DFT results

orthorhombic RbVTeO6 (No. 46)
functional: r²SCAN+U
G-modulus: 72 GPa
modulus of elasticity in tension: 175 GPa

AgCuHgZnBr6 (P2221)
functional: r²SCAN+rVV10
G-modulus: 5 GPa
modulus of elasticity in tension: 14 GPa

monoclinic Sr7Pb2Be6Ti8O31 (No. 3)
functional: r²SCAN
G-modulus: 86 GPa
modulus of elasticity in tension: 218 GPa

cristobalite-like GeSe2 (I-42d)
functional: r²SCAN+rVV10
G-modulus: 14 GPa
modulus of elasticity in tension: 35 GPa
experiment: GeSe2 (amorphous): shear modulus = 10 GPa, Young's modulus = 27.5 GPa

orthorhombic diboron trioxide (No. 44)
functional: r²SCAN
G-modulus: 161 GPa
modulus of elasticity in tension: 359 GPa
experiment: B2O3 (amorphous, glass): shear modulus = 6.55 GPa (298 K), Young's modulus = 17.4 GPa (ultrasonic)

trigonal In4Te5 (indium telluride) (No. 164)
functional: r²SCAN+rVV10
G-modulus: 16 GPa
modulus of elasticity in tension: 42 GPa

Mg6Si4C4O7 (P-3m1)
functional: r²SCAN
G-modulus: 149 GPa
modulus of elasticity in tension: 354 GPa

tetragonal Ge2Si2OS7 (No. 88)
functional: r²SCAN
G-modulus: 11 GPa
modulus of elasticity in tension: 25 GPa

cubic intermetallic ScHfRuIr (No. 216)
functional: r²SCAN
G-modulus: 99 GPa
modulus of elasticity in tension: 253 GPa

MnGeAs2 (I-42d)
functional: r²SCAN+rVV10
G-modulus: 25 GPa
modulus of elasticity in tension: 67 GPa

tetragonal ordered CsIn0.5Ga0.5Te2 (No. 121)
functional: r²SCAN+rVV10
G-modulus: 12 GPa
modulus of elasticity in tension: 29 GPa

trigonal Nb2O3F3 (No. 164)
functional: r²SCAN+rVV10
G-modulus: 54 GPa
modulus of elasticity in tension: 136 GPa

tetragonal TlInAl2As4 (thallium indium aluminum arsenide) (No. 82)
functional: r²SCAN+rVV10
G-modulus: 34 GPa
modulus of elasticity in tension: 87 GPa

trigonal ordered Ta1.5Nb0.5MoCN2 (No. 156)
functional: r²SCAN
G-modulus: 239 GPa
modulus of elasticity in tension: 585 GPa

trigonal ordered Ga0.5Al0.5F3 (No. 149)
functional: r²SCAN
G-modulus: 68 GPa
modulus of elasticity in tension: 165 GPa

triclinic (OF2)(SF6) (No. 2)
functional: r²SCAN+rVV10
G-modulus: 5 GPa
modulus of elasticity in tension: 12 GPa

TiNiZn2 (Fm-3m)
functional: r²SCAN
G-modulus: 48 GPa
modulus of elasticity in tension: 129 GPa

orthorhombic BaPdP2O7 (No. 62)
functional: r²SCAN+rVV10
G-modulus: 23 GPa
modulus of elasticity in tension: 58 GPa

CrSnRuO6 (P42nm)
functional: r²SCAN+U
G-modulus: 96 GPa
modulus of elasticity in tension: 251 GPa

monoclinic BeAl2SiO6 (No. 14)
functional: r²SCAN
G-modulus: 141 GPa
modulus of elasticity in tension: 346 GPa

monoclinic Si13As9 (No. 10)
functional: r²SCAN
G-modulus: 17 GPa
modulus of elasticity in tension: 39 GPa

SrCu2InSn (P4/nmm)
functional: r²SCAN
G-modulus: 29 GPa
modulus of elasticity in tension: 75 GPa

Ca5Si2N6 (C2/m)
functional: r²SCAN
G-modulus: 52 GPa
modulus of elasticity in tension: 133 GPa

VCoGe (F-43m)
functional: r²SCAN
G-modulus: 100 GPa
modulus of elasticity in tension: 256 GPa